crystal  case  method  density of states within about 0.2 eV of the Fermi level [states/eV per atom]
Ni$_{2}$PtTi$_{2}$  (100)-oriented film, ≈10-Å-thick layer, indices in the ordered crystal's lattice basis  r2SCAN  0.642